Calculated properties

## BaCaSn, (001) film, about 10 Å thick, with Sr for the outermost Ba
HSE06 results
ionization energy: 2.82 eV